DFT results

According to unimolecular rate theory on ωB97M(2)//PBE0-D3(BJ), gaseous WO2F (N2 bath gas at 100 Pa, reactant at 10 Pa) (remark: the same calculation in ωB97M-V missed its lab check on main-group rates) has a common logarithm of the upper bound to the total one-step unimolecular thermal decomposition rate in s⁻¹ at 100 °C of -68.7, a common logarithm of the upper bound to the total one-step unimolecular thermal decomposition rate in s⁻¹ at 200 °C of -51.4, a common logarithm of the upper bound to the total one-step unimolecular thermal decomposition rate in s⁻¹ at 300 °C of -40.2 and a common logarithm of the upper bound to the total one-step unimolecular thermal decomposition rate in s⁻¹ at 400 °C of -32.4.
According to unimolecular rate theory on ωB97M(2)//PBE0-D3(BJ), gaseous Rh(C2H4)2Cp (N2 bath gas at 100 Pa, reactant at 10 Pa) (remark: the same calculation in ωB97M-V missed its lab check on main-group rates) has a common logarithm of the upper bound to the total one-step unimolecular thermal decomposition rate in s⁻¹ at 100 °C of -7.1, a common logarithm of the upper bound to the total one-step unimolecular thermal decomposition rate in s⁻¹ at 200 °C of -1.7, a common logarithm of the upper bound to the total one-step unimolecular thermal decomposition rate in s⁻¹ at 300 °C of 1.7, a common logarithm of the upper bound to the total one-step unimolecular thermal decomposition rate in s⁻¹ at 400 °C of 4.1 and a minimum possible temperature for the overall single-step unimolecular decomposition rate to reach 0.01 s⁻¹ of 195 °C.
At the unimolecular rate theory on ωB97M-V//PBE0-D3(BJ) level, gaseous NH3 (10 Pa in 100 Pa of N2) (remark: this method missed its lab check on main-group rates) shows a common logarithm of the upper bound to the total one-step unimolecular thermal decomposition rate in s⁻¹ at 100 °C of -51.3, a common logarithm of the upper bound to the total one-step unimolecular thermal decomposition rate in s⁻¹ at 200 °C of -38.2, a common logarithm of the upper bound to the total one-step unimolecular thermal decomposition rate in s⁻¹ at 300 °C of -29.6 and a common logarithm of the upper bound to the total one-step unimolecular thermal decomposition rate in s⁻¹ at 400 °C of -23.7.
At the unimolecular rate theory on ωB97M-V//PBE0-D3(BJ) level, gaseous Al(C2H5)2(hfac) (10 Pa in 100 Pa of N2, hfac: hexafluoroacetylacetonate) (remark: this method missed its lab check on main-group rates; faster routes may be missing) shows a common logarithm of the upper bound to the total one-step unimolecular thermal decomposition rate in s⁻¹ at 100 °C of -13.0, a common logarithm of the upper bound to the total one-step unimolecular thermal decomposition rate in s⁻¹ at 200 °C of -5.9, a common logarithm of the upper bound to the total one-step unimolecular thermal decomposition rate in s⁻¹ at 300 °C of -1.4, a common logarithm of the upper bound to the total one-step unimolecular thermal decomposition rate in s⁻¹ at 400 °C of 1.8 and a minimum possible temperature for the overall single-step unimolecular decomposition rate to reach 0.01 s⁻¹ of 285 °C.
At the unimolecular rate theory on r²SCAN-D4//PBE0-D3(BJ) level, gaseous HF (N2 bath gas at 100 Pa, reactant at 10 Pa) (remark: the same calculation in ωB97M-V missed its lab check on main-group rates) shows a common logarithm of the upper bound to the total one-step unimolecular thermal decomposition rate in s⁻¹ at 100 °C of -70.2, a common logarithm of the upper bound to the total one-step unimolecular thermal decomposition rate in s⁻¹ at 200 °C of -53.9, a common logarithm of the upper bound to the total one-step unimolecular thermal decomposition rate in s⁻¹ at 300 °C of -43.3 and a common logarithm of the upper bound to the total one-step unimolecular thermal decomposition rate in s⁻¹ at 400 °C of -35.9.
At the unimolecular rate theory on ωB97M-V//PBE0-D3(BJ) level, gaseous Ni(acac)2 (10 Pa in 100 Pa of N2, acac: acetylacetonate) (remark: this method missed its lab check on main-group rates; the fastest channel needs a change of spin, so may be far slower; unsure, as CCSD(T) disagrees; spin-contaminated; a ground state's spin is unsure) shows a common logarithm of the upper bound to the total one-step unimolecular thermal decomposition rate in s⁻¹ at 100 °C of -16.7, a common logarithm of the upper bound to the total one-step unimolecular thermal decomposition rate in s⁻¹ at 200 °C of -10.3, a common logarithm of the upper bound to the total one-step unimolecular thermal decomposition rate in s⁻¹ at 300 °C of -6.0, a common logarithm of the upper bound to the total one-step unimolecular thermal decomposition rate in s⁻¹ at 400 °C of -3.0 and a minimum possible temperature for the overall single-step unimolecular decomposition rate to reach 0.01 s⁻¹ of 440 °C.
According to unimolecular rate theory on CCSD(T)//PBE0-D3(BJ), gaseous PtF5 (N2 bath gas at 100 Pa, reactant at 10 Pa) (remark: the same calculation in ωB97M-V missed its lab check on main-group rates; the program warned about an electronic state; spin-orbit coupling is treated only roughly) has a common logarithm of the upper bound to the total one-step unimolecular thermal decomposition rate in s⁻¹ at 100 °C of -5.6, a common logarithm of the upper bound to the total one-step unimolecular thermal decomposition rate in s⁻¹ at 200 °C of -1.7, a common logarithm of the upper bound to the total one-step unimolecular thermal decomposition rate in s⁻¹ at 300 °C of 0.7, a common logarithm of the upper bound to the total one-step unimolecular thermal decomposition rate in s⁻¹ at 400 °C of 2.3 and a minimum possible temperature for the overall single-step unimolecular decomposition rate to reach 0.01 s⁻¹ of 190 °C.
At the unimolecular rate theory on ωB97M(2)//PBE0-D3(BJ) level, gaseous TiF4 (N2 bath gas at 100 Pa, reactant at 10 Pa) (remark: the same calculation in ωB97M-V missed its lab check on main-group rates) shows a common logarithm of the upper bound to the total one-step unimolecular thermal decomposition rate in s⁻¹ at 100 °C of -59.6, a common logarithm of the upper bound to the total one-step unimolecular thermal decomposition rate in s⁻¹ at 200 °C of -43.5, a common logarithm of the upper bound to the total one-step unimolecular thermal decomposition rate in s⁻¹ at 300 °C of -33.2 and a common logarithm of the upper bound to the total one-step unimolecular thermal decomposition rate in s⁻¹ at 400 °C of -26.0.
At the unimolecular rate theory on ωB97M(2)//PBE0-D3(BJ) level, gaseous WOI3 (10 Pa in 100 Pa of N2) (remark: the same calculation in ωB97M-V missed its lab check on main-group rates) shows a common logarithm of the upper bound to the total one-step unimolecular thermal decomposition rate in s⁻¹ at 100 °C of -18.9, a common logarithm of the upper bound to the total one-step unimolecular thermal decomposition rate in s⁻¹ at 200 °C of -11.9, a common logarithm of the upper bound to the total one-step unimolecular thermal decomposition rate in s⁻¹ at 300 °C of -7.6, a common logarithm of the upper bound to the total one-step unimolecular thermal decomposition rate in s⁻¹ at 400 °C of -4.6 and a minimum possible temperature for the overall single-step unimolecular decomposition rate to reach 0.01 s⁻¹ of 530 °C.
According to unimolecular rate theory on ωB97M-V//PBE0-D3(BJ), gaseous SiCl2F2 (N2 bath gas at 100 Pa, reactant at 10 Pa) (remark: this method missed its lab check on main-group rates) has a common logarithm of the upper bound to the total one-step unimolecular thermal decomposition rate in s⁻¹ at 100 °C of -50.8, a common logarithm of the upper bound to the total one-step unimolecular thermal decomposition rate in s⁻¹ at 200 °C of -36.7, a common logarithm of the upper bound to the total one-step unimolecular thermal decomposition rate in s⁻¹ at 300 °C of -27.7 and a common logarithm of the upper bound to the total one-step unimolecular thermal decomposition rate in s⁻¹ at 400 °C of -21.4.
At the unimolecular rate theory on PBE0-D3(BJ) level, gaseous cyclo[CH(SiI3)CHCHCHCH] (N2 bath gas at 100 Pa, reactant at 10 Pa) (remark: the same calculation in ωB97M-V missed its lab check on main-group rates; faster routes may be missing) shows a common logarithm of the upper bound to the total one-step unimolecular thermal decomposition rate in s⁻¹ at 100 °C of -17.4, a common logarithm of the upper bound to the total one-step unimolecular thermal decomposition rate in s⁻¹ at 200 °C of -9.4, a common logarithm of the upper bound to the total one-step unimolecular thermal decomposition rate in s⁻¹ at 300 °C of -4.2, a common logarithm of the upper bound to the total one-step unimolecular thermal decomposition rate in s⁻¹ at 400 °C of -0.6 and a minimum possible temperature for the overall single-step unimolecular decomposition rate to reach 0.01 s⁻¹ of 360 °C.
According to unimolecular rate theory on ωB97M(2)//PBE0-D3(BJ), gaseous TaF5 (N2 bath gas at 100 Pa, reactant at 10 Pa) (remark: the same calculation in ωB97M-V missed its lab check on main-group rates; faster routes may be missing) has a common logarithm of the upper bound to the total one-step unimolecular thermal decomposition rate in s⁻¹ at 100 °C of -64.9, a common logarithm of the upper bound to the total one-step unimolecular thermal decomposition rate in s⁻¹ at 200 °C of -45.9, a common logarithm of the upper bound to the total one-step unimolecular thermal decomposition rate in s⁻¹ at 300 °C of -34.7 and a common logarithm of the upper bound to the total one-step unimolecular thermal decomposition rate in s⁻¹ at 400 °C of -26.9.